First-principles data

LaBa5 (P4/mmm, No. 123) was studied in PBEsol, where its highest Γ-point phonon frequency of the simulation cell equals 81.50 cm⁻¹.